We ran r²SCAN on MgZr2N3 (Immm) and found that its minimum plasma frequency over polarization directions is 4.22 eV, its E_p,mid/E_p,max of the three principal plasma energies is 0.88, its flat-surface solar absorptance is 49 %, its visible light transmittance of a film 10 nm thick is 73 %, its LSPR quality factor −ε′/ε″ (λ = 633 nm) is 0.00 and its reflectivity R(λ = 633 nm) is 38 %.
When monoclinic Ca2Hf3O8 (C2/m, no. 12) is calculated with PBE0, the theoretical bandgap is 6.60 eV.
We ran r²SCAN on the (112) face of tetragonal Ta4BeAl (P4/mcc, no. 124) and found that its specific surface energy is 2.90 J m-2.
When chalcopyrite zinc silicon arsenide (I-42d, no. 122) (temperature: 600, bands: hse06, doping: 20) is calculated with r²SCAN's bands fitted to HSE06's (with spin-orbit coupling), the band gap (+) or band overlap (−) of the band structure used, in HSE06 with SOC is 1.72 eV.
When orthorhombic barium indate (Ima2, no. 46) is calculated with r²SCAN, averaged at 300 K, over all directions, the avg. m_h* is 0.75 m₀.
When orthorhombic HfIrZn (Pnma, no. 62) is calculated with Meep, on r²SCAN, the WGP ER (λ = 248 nm) is 29.8 dB and the wire-grid transmission for the passed polarisation at 248 nm is 47 %.
We ran HSE on tetragonal RbLiSe (P4/nmm, no. 129) and found that its theoretical bandgap is 3.28 eV.
When ZrNbO4F (Cc) is calculated with r²SCAN, the theoretical bandgap is 3.72 eV.
We ran r²SCAN+U+rVV10 on ZrSnO3 (R-3) and found that its calculated density is 4.97 g/cc and its decomposition energy ΔE_d (compound minus competing phases) is 165 meV atom⁻¹.
We ran r²SCAN on tetragonal tin ditelluride (I-42d, no. 122) and found that its B_0 is 11 GPa.
We ran phonons alone in r²SCAN, at 300 K on Sm2NiAs2 (P63/mmc) and found that its electron mean free path λ at 300 K (r2SCAN) is 8.2 nm.
When orthorhombic CrVO4 (Cmcm) is calculated with HSE (remark: without scattering by spins), the HSE06 lattice thermal conductivity in the a direction at 300 K from the phonon BTE is 29.93 W m-1 K-1, the BTE-calculated LTC along the b axis at 300 K using HSE06 is 26.75 W m-1 K-1, the c-axis lattice thermal conductivity at 300 K from the Boltzmann transport equation with HSE06 is 28.39 W m-1 K-1, the directionally averaged lattice thermal conductivity κ_L of the isotopically pure crystal at 300 K from the HSE06 phonon BTE is 28.51 W m-1 K-1 and the κ_ph at 300 K along the most thermally conductive direction, from the BTE at the HSE06 level is 29.93 W m-1 K-1.
We ran r²SCAN+rVV10 with the gap of HSE06, with independent particles on hexagonal CaTa4O11 (P6_322, no. 182) and found that its extinction coefficient κ of the film at a wavelength of 633 nm is 0.00 and its film n at 633 nm is 2.13.
We ran r²SCANh on tetragonal SrMg3SiN4 (I4_1/a, no. 88) and found that its theoretical bandgap is 3.87 eV. Measurements on SrMg3SiN4 (I41/a) find an optical gap of 3.9 eV (tetragonal, UCr4C4-type).
When perovskite zinc metagermanate (Pnma, no. 62) is calculated with an independent-particle absorption spectrum (r²SCAN, shifted to HSE06's gap), the theoretical optical absorption edge minus bandgap is 0.64 eV, the birefringence at a wavelength of 589 nm is 0.009 and the real part of the complex refractive index at 589 nm is 2.01.
When monoclinic lanthanum dititanate (C2/m, no. 12) is calculated with r²SCAN with the gap of HSE06, with independent particles, the extinction coefficient κ of the film at a wavelength of 365 nm is 0.00 and the film n at 365 nm is 2.02.
We ran r²SCAN on the (010) face of monoclinic Pt5Ge (C2/m, no. 12) and found that its specific surface energy is 1.42 J m-2.
We ran HSE on hexagonal Hf2InN (P6_3/mmc, no. 194) and found that its phonon MFP at 50% of cumulative κ_L at 300 K from the HSE06 Boltzmann transport equation is 43.6 nm and its fractional four-phonon scattering rate Γ_4/Γ_tot of heat-carrying phonons at 300 K from the HSE06 Boltzmann transport equation (BTE) is 13.7 %.
When rhombohedral Al3O3(PO4) (R3m, no. 160) is calculated with HSE, the theoretical bandgap is 7.42 eV.
We ran r²SCAN on tetragonal Ba3CoO5 (P4/ncc, no. 130) and found that its calculated density is 5.90 g/cc, its decomposition energy ΔE_d (compound minus competing phases) is -13 meV atom⁻¹ and its cohesive energy (E_coh) is 5.19 eV per atom.
We ran r²SCAN on B20 RhGe (P213) and found that its elastic shear modulus is 52 GPa and its E-modulus is 133 GPa.
We ran r²SCAN+rVV10 on the (101) face of orthorhombic SrPtSn (Pnma, no. 62) and found that its specific surface energy is 0.81 J m-2.
When orthorhombic La3As2Cl (Immm, no. 71) is calculated with r²SCAN, the V/N is 28.6 A^3/atom.
We ran HSE06, with r²SCAN's spin-orbit correction on monoclinic Hg3ZrSe2Cl6 (P2_1/c, no. 14) and found that its theoretical band gap energy E_g of the photodiode material is 3.80 eV.
When Sc6SbO12 (R-3) is calculated with r²SCAN (remark: the magnetic order is undecided), the largest site-resolved magnetic moment is 0.11 μB, the volume magnetization μ_0M is 0.05 T, the abs(P(E_F)) is 93 % and the energy gain of the FM state over the most stable alternative spin configuration is 3 meV per magnetic atom.
When orthorhombic TaNb2Au (Cmmm, no. 65) is calculated with DFT-LDA, the calculated density is 13.85 g/cc, the decomposition energy ΔE_d (compound minus competing phases) is 15 meV atom⁻¹ and the D(E_F) is 0.65 per eV per atom.
We ran r²SCAN+rVV10 on tetragonal Pr4AsSe3 (I4/mmm, no. 139) and found that its B_0 is 78 GPa.
We ran r²SCAN+D4 on rhombohedral ZnAl (R-3m, no. 166) and found that its B_0 is 94 GPa.
We ran Boltzmann equation in r²SCAN, with Si's mass set to 72.6 on B20 ruthenium monosilicide (temperature: 300, grain: 50, mass of: Si, mass: 72.6) and found that its off-diagonal share of the phonon thermal conductivity at 300 K from r2SCAN Boltzmann transport with one atomic species assigned a different mass is 1.51 %, its r2SCAN BTE 4ph share of heat-carrying phonon scattering at T = 300 K with mass substitution on one element is 4.1 %, its phonon mean free path at 50% cumulative lattice thermal conductivity at 300 K (BTE, r2SCAN, one element's mass changed) is 34.9 nm, its a-axis lattice thermal conductivity κ_lat at 300 K with mass substitution on one element (r2SCAN, phonon BTE) is 11.23 W m-1 K-1, its κ_l,b (300 K, BTE, r2SCAN, mass substitution on one element) is 11.23 W m-1 K-1 and its r²SCAN Boltzmann transport lattice thermal conductivity κ_lat along c at 300 K with an artificial mass for one element is 11.23 W m-1 K-1.
When monoclinic RhPd3Bi8 (P2/m, no. 10) is calculated with r²SCAN+rVV10, the theoretical bandgap is 0.00 eV.
We ran r²SCAN on monoclinic Cs2HfTe3 (C2/c, no. 15) and found that its V/N is 45.6 A^3/atom.
We ran Eliashberg theory (on r²SCAN's linear response, with PBEsol's spin-orbit correction) on monoclinic Y3SnSe2 (C2/c, no. 15) and found that its Sommerfeld coefficient γ (r2SCAN, SOC-corrected where applicable) is 5.03 mJ/(mol K²), its r2SCAN superconducting critical temperature from the anisotropic Eliashberg equations with any spin–orbit coupling (SOC) correction applied is 0.0 K, its electron-phonon coupling constant is 0.26, its superconducting transition temperature from isotropic Eliashberg theory is 0.0 K, its λ⟨ω²⟩ (r2SCAN, with any SOC correction) is 74 meV² and its r2SCAN logarithmically averaged phonon energy ħω_log, with the spin-orbit coupling correction if any is 15.5 meV.